We ran DFT (PBEsol) on CSiTiV (Pmm2, #25) and found that its density of electronic states g(E) within roughly 0.4 eV on either side of the Fermi level is 0.648 states/eV per atom.
We ran DFT (PBEsol) on the neutral nitrogen self-interstitial in Mg2N2Sr (P4mm, #99) (30-atom cell, from the pure elements) and found that its ΔE_f is 0.6 eV.
We ran hybrid DFT (HSE06) on Al5Rh (I4/mcm, #140) and found that its density of electronic states g(E) within roughly 0.4 eV on either side of the Fermi level is 0.238 states/eV per atom.
We ran DFT (PBEsol) on manganese substituting for copper in AlCuPt2 (P4/mmm, #123) (1 in 8) and found that its lattice parameter along the a axis is 3.947 angstrom, its cell parameter along the c axis is 3.513 angstrom, its average bond length at the dopant site (12 nearest neighbors) is 2.705 angstrom and its per-atom volume change ΔV/V_0 is 0.540 %.
When a neutral oxygen vacancy defect (site 3 of 3) in Fe2K2O5Rb4 (Cm, #8) (26-atom cell) is calculated with hybrid DFT (HSE06), the theoretical max. energy gap near E_F is 1.658 eV, the theoretical HOMO-LUMO energy gap ΔE_HL is 0.314 eV, the total spin moment m_s of the cell is 2 Bohr magnetons and the maximum atom-resolved spin moment is 3.380 Bohr magnetons.
We ran r²SCAN+rVV10 on lithium substituting for tin in alpha-PbO2-type O2Sn (Pbcn, #60) (1 in 16) (remark: doubtful: it includes the strain energy of another functional's geometry) and found that its substitution energy is 6.9 eV.
We ran DFT (r2SCAN) on a neutral gallium vacancy defect (next to 2 As and 2 Sb) in AlAs2Ga4Sb3 (Cm, #8) (30-atom cell, from the pure elements) and found that its ΔE_f is 2.9 eV.
We ran r²SCAN+SOC on BCP2Ru4Y2 (C2/m, #12) and found that its volume is 15 Å3/atom.
We ran MACE-MPA-0 (machine-learned potential) on a neutral aluminum vacancy defect (site 1 of 6) in Al6As5GaP2 (Imm2, #44) (28-atom cell, from the pure elements) (remark: doubtful: the cell, or its vacuum, may be too small for this result) and found that its ΔE_f is 3.3 eV.
When a neutral sulfur vacancy defect (site 2 of 4) in CdHgS3Zn (P1, #1) (24-atom cell, from the pure elements) is calculated with rev-vdW-DF2, the ΔE_f is 1.3 eV.
We ran hybrid DFT (HSE06) on the Cu4InMn(10-10) surface (P6_3mc, #186) (8.4 Å film) (remark: doubtful: the result may have an error that comes from the set-up or the analysis) and found that its maximum atom-resolved spin moment is 4.456 Bohr magnetons.
We ran DFT (PBEsol) on scandium substituting for indium in AgInSe2 (R-3m, #166) (1 in 7) and found that its density of electronic states g(E) within roughly 0.4 eV on either side of the Fermi level is 0.325 states/eV per atom.
When Se substituting for Sb in K2AuSb (Cmcm) (1 in 8) is calculated with DFT (r2SCAN), the lattice parameter along the a axis is 10.36 angstrom, the b-axis lattice constant is 7.920 angstrom, the cell parameter along the c axis is 6.536 angstrom, the average bond length at the dopant site (2 nearest neighbors) is 2.836 angstrom and the per-atom volume change ΔV/V_0 is -1.422 %.
When a sheet of 4H-AgI (P63mc) (3 layers) is calculated with HSE06+D3, the ionisation energy is 6.4 eV.
When InPtZr6 (Pm-3, #200) is calculated with DFT (r2SCAN), the density of electronic states g(E) within roughly 0.4 eV on either side of the Fermi level is 0.970 states/eV per atom.
We ran MACE-MPA-0 (machine-learned potential) on LaFeCoB2 (I-4m2) and found that its frequency of the lowest Γ-point optical mode (negative values denote imaginary frequencies) is 110.1 cm⁻¹.